First-principles data

Ti2Zr4BSb2 (Amm2) | DFT-PBEsol | mean atomic volume 18.8 Å³/atom
ZnAg3Y4 (P4/mmm), (110) surface plane, 12.6 Å slab | DFT-HSE06 | calculated band gap 0.00 eV
ZrYAs (P4/nmm), (100) surface plane, 8.1 Å slab | DFT-PBEsol | electronic DOS in a window of about ±0.2 eV centered on the Fermi energy 1.213 states/eV per atom
BiYO4 (P2/c) | DFT-PBEsol | lowest zone-centre optic mode frequency (negative when imaginary) 75.76 cm^-1
Zn7Pd2Zr3 (C2/m), W incorporated on the Zr sublattice (15-fold site), on 1 of 9 sublattice sites | r2SCAN+SOC (remark: doubtful: it includes the strain energy of another functional's geometry) | substitution energy 1.25 eV
InZn2La, (001) surface slab, about 8 Å thick, orientation given in the ordered crystal's axes, with cadmium in place of the outermost indium | DFT (LDA) | electronic DOS in a window of about ±0.2 eV centered on the Fermi energy 0.741 states/eV per atom
Mo3TiS8 (Pmm2), neutral S vacancy (site 1 of 4), 24-atom simulation cell | r2SCAN+D3(BJ)-ATM | electronic DOS in a window of about ±0.4 eV centered on the Fermi energy 0.205 states/eV per atom
eta-Cu2Ti4O, Nb incorporated on the Cu sublattice, on 1 of 8 sublattice sites | MACE-MPA-0 (machine-learned potential) | substitution energy 1.14 eV
SnNbTi2 (P4/mmm) | OFR2 | electronic DOS in a window of about ±0.4 eV centered on the Fermi energy 0.892 states/eV per atom
SnBa4S5 (I4/m) | DFT (LDA) | calculated band gap 1.46 eV
AlMo5Nb6 (C2/m), Ti incorporated on the Nb sublattice (next to 2 Al, 6 Mo and 6 Nb), on 1 of 12 sublattice sites | DFT-HSE06 | substitution energy 0.02 eV
GaIn3NAs3 (Cm), (010) surface plane, 6.0 Å slab | DFT-r2SCAN | calculated band gap 0.81 eV